DFT results

The (11-20) face of ordered Mg<sub>0.5</sub>Cd<sub>0.5</sub>Se in R3m, no. 160 (8.5 Å thick) was studied in PBEsol, where its specific surface energy equals 0.41 J/m^2.
CdP2 in I4122 was studied in LDA, where its highest zone-center phonon frequency of the computed cell equals 452.2 cm⁻¹.
The (0 1 0) face of InSn in C2/m, no. 12 (4.9 Å thick) was studied in SevenNet-l3i5 (machine-learned potential), where its specific surface energy equals 0.30 J/m^2.
Li<sub>4</sub>NiPdAs<sub>4</sub> in C2/m, no. 12 was studied in PBEsol, where its lattice constant a equals 12.59 angstrom, its b-axis lattice constant equals 5.370 angstrom, its lattice constant c equals 5.057 angstrom, its density equals 4.786 g/cm³, its mean distance to the closest neighbouring atom equals 2.519 angstrom and its interaxial angle β in the conventional cell equals 91.03 °.
Within PBEsol, the (010) surface of YSc2InN4 in C2/m (8.2 Å film) is found to have a mean distance to the closest neighbouring atom of 2.151 angstrom, a film thickness (nucleus to nucleus) of 6.579 angstrom and a shortest interatomic contact of 2.039 angstrom.
A neutral Si-on-Ge antisite defect (site 7 of 7) in Sn<sub>4</sub>Ge<sub>7</sub>Si in P3m1, no. 156 (supercell size: 36 atoms, reference: pure elements) was studied in LDA, where its energy of formation equals 0.17 eV.
Within PBEsol+D3(BJ), 4H-SnS2 in P63mc is found to have a V/N of 21.1 Å^3/atom.
Within rev-vdW-DF2, NbSeTe in P6<sub>3</sub>mc, no. 186 is found to have a DOS near E<sub>F</sub> (about ±0.2 eV) of 1.018 states/eV per atom.
Within HSEsol, the (0 0 1) face of lead(II) fluoride (PbF<sub>2</sub>) in P2<sub>1</sub>2<sub>1</sub>2<sub>1</sub>, no. 19 (12.1 Å thick) is found to have a valence band maximum below the vacuum level of 7.45 eV.
Within PET-OMAD-S (machine-learned potential), a neutral Sc-on-Ba antisite defect (site 2 of 2) in NaBa<sub>6</sub>Sc in P-6m2, no. 187 (supercell size: 24 atoms, reference: pure elements) is found to have an energy of formation of 1.06 eV.
In3GaAlP5 in R3m was studied in PBEsol, where its compression modulus equals 73 GPa.
Within r2SCAN, TaNbC2 in P4/mmm (remark: doubtful: it includes the strain energy of another functional's geometry) is found to have a mixing energy relative to TaC and NbC in the Fm-3m structure of -3.153 meV per atom.
A neutral vacancy on the Sn sublattice in silver tin diselenide (AgSnSe<sub>2</sub>) in R-3m, no. 166 (supercell size: 28 atoms, reference: pure elements) was studied in PBEsol (remark: doubtful: it includes the strain energy of another functional's geometry), where its energy of formation equals 1.92 eV.
Within HSE06@PBE, the (11-20) face of ferroelectric lithium tantalate in R3c, no. 161 (5.1 Å thick) is found to have a valence band maximum below the vacuum level of 7.51 eV.
ScBiSb<sub>2</sub>Se<sub>3</sub>Te<sub>3</sub> in Pm, no. 6 was studied in PBE+D3(BJ), where its V/N equals 28.8 Å^3/atom.
A nanosheet of GeIn<sub>2</sub>Te<sub>4</sub> in R3m, no. 160 (number of layers: 1) was studied in rev-vdW-DF2 (remark: doubtful), where its work function Φ equals 5.32 eV.
The (0 1 0) face of BiSbSeTe<sub>2</sub> in Cm, no. 8 (4.2 Å thick) was studied in PBEsol, where its specific surface energy equals 0.29 J/m^2.
Within PBEsol+U, the (1 0 0) face of titanium orthosilicate (TiSiO<sub>4</sub>) in Cmmm, no. 65 (9.4 Å thick) is found to have an EA of 6.47 eV.
Within B3LYP, the (0 0 1) face of wulfenite (lead molybdate) in I4<sub>1</sub>/a, no. 88 (9.0 Å thick) is found to have a calculated minimum vertical band gap of 4.182 eV.
Within PBEsol, V<sub>2</sub>WTi in Fm-3m, no. 225 is found to have a lattice constant a of 6.121 angstrom, a density of 9.662 g/cm³, a mean distance to the closest neighbouring atom of 2.650 angstrom and a shortest interatomic contact of 2.650 angstrom.
Within r2SCAN, a Fe-on-Co substitution (site 2 of 3) in Li<sub>4</sub>Co<sub>3</sub>OF<sub>8</sub> in Cm, no. 8 (sublattice concentration 1/9) is found to have a substitutional energy of -0.27 eV.
CsRb<sub>3</sub>Pd<sub>2</sub>Bi<sub>2</sub>As<sub>2</sub> in Amm2, no. 38 was studied in LDA, where its formation enthalpy equals -0.49 eV atom⁻¹.
PdPtS<sub>2</sub> in Pmm2, no. 25 was studied in PBEsol (remark: without LO-TO splitting), where its highest-frequency Γ mode without LO–TO splitting equals 455 cm⁻¹.
A neutral vacancy on the Cu sublattice in cuprous chromite (CuCrO<sub>2</sub>) in C2/m, no. 12 (32-site supercell) was studied in PW91 (remark: doubtful: the moment doesn't fit the electron count, so bands are partly filled on this k-mesh), where its net spin magnetisation per cell equals 0.827 μ_B and its largest on-site spin moment equals 2.598 μ_B.
A sheet of In4S3Te3 in Cm (2 layers) was studied in PBE+D3(BJ) (remark: doubtful: the gap is so narrow that the bands may be crossed or inverted), where its calculated minimum vertical band gap equals 0.076 eV.
Within PBE, the (0001) face of scandia (Sc<sub>2</sub>O<sub>3</sub>) in R-3c, no. 167 (4.7 Å thick) (remark: doubtful: it includes the strain energy of another functional's geometry) is found to have a specific surface energy of 1.48 J/m^2.
The (1 1 0) face of PbSnS<sub>2</sub> in Pmc2<sub>1</sub>, no. 26 (5.9 Å thick) was studied in PBE, where its EA equals 3.33 eV.
The (11-20) face of In<sub>3</sub>PAs<sub>2</sub> in P3m1, no. 156 (8.5 Å thick) was studied in HSE06, where its EA equals 3.74 eV.
The (1 0 0) face of Co<sub>3</sub>Pd in Imm2, no. 44 (7.7 Å thick) was studied in LDA (remark: doubtful: it includes the strain energy of another functional's geometry), where its specific surface energy equals 3.00 J/m^2.
Within PBE, the (10-10) surface of WC in P63mc (10.8 Å film) is found to have a work function Φ of 4.35 eV. In the lab, WC (P-6m2) shows a work function of 3.6 eV (Richardson constant 2.7 A/cm2K2).
ScGaO<sub>3</sub> in P6<sub>3</sub>/mmc, no. 194 was studied in HSE06, where its calculated bandgap energy equals 4.70 eV.
Within PBE, GaInO<sub>3</sub> in Cm, no. 8 is found to have a formation enthalpy of -1.59 eV atom⁻¹.